DFT results

trigonal Fe<sub>10</sub>Al<sub>6</sub>B (space group P-31m, no. 162), (10-10)-oriented surface
functional: r2SCAN
work function: 4.4 eV

tetragonal CaHf<sub>2</sub>Ir<sub>3</sub> (space group P4/mmm, no. 123)
functional: OFR2
volume: 18 Å³ per atom

KTbO2 (space group P63/mmc)
functional: r2SCAN+rVV10
volume: 16 Å³ per atom

r-TiAl<sub>2</sub>, (001)-oriented surface
functional: r2SCAN
work function: 4.3 eV

tetragonal AgAl<sub>3</sub>As<sub>2</sub>Te<sub>2</sub> (space group P-4m2, no. 115), temperature: 300
functional: Boltzmann equation in PBEsol
mean lattice thermal conductivity at 300 K by the Boltzmann equation in PBEsol: 3.10 W/(m K)
lattice thermal conductivity in its worst direction at 300 K by the Boltzmann equation in PBEsol: 1.41 W/(m K)
ratio of the best direction's lattice thermal conductivity to the worst's at 300 K by the Boltzmann equation in PBEsol: 2.79
mean width of the phonons, as a share of their frequency, at 300 K by the Boltzmann equation in PBEsol: 2.04 %
share of the lattice thermal conductivity that is tunnelling between modes at 300 K by the Boltzmann equation in PBEsol: 2.77 %

tetragonal La<sub>2</sub>O (space group P4/mmm, no. 123)
functional: r2SCAN
energy of formation: -2.0 eV per atom

cubic La<sub>3</sub>SCl<sub>3</sub> (space group Pm-3m, no. 221)
functional: r2SCAN, for the best-conducting or the mean polarisation
energy of the lowest plasmon for the best-conducting or the mean polarisation: 3.44 eV

cubic Li<sub>2</sub>BiCo<sub>3</sub>O<sub>8</sub> (space group P4<sub>3</sub>32, no. 212), no spin
functional: r2SCAN+U
shear modulus: 78.7 GPa
Young's modulus: 199 GPa

orthorhombic Tl<sub>2</sub>SnTe<sub>3</sub> (space group Pnma, no. 62), (001)-oriented surface
functional: r2SCAN
remark: perhaps lowered by a distortion
surface energy: 0.2 J/m²

plagionite (Pb<sub>5</sub>Sb<sub>8</sub>S<sub>17</sub>), (001)-oriented surface
functional: r2SCAN+rVV10
surface energy: 0.4 J/m²

monoclinic YAlSe<sub>3</sub> (space group Pm, no. 6)
functional: a fit to the RPA's screening (on r2SCAN's bands)
inverse range of the screening: 1.18 Å⁻¹

triclinic Sr<sub>3</sub>Ga<sub>4</sub>O<sub>9</sub> (space group P-1, no. 2)
functional: r2SCAN0
computed band gap: 5.8 eV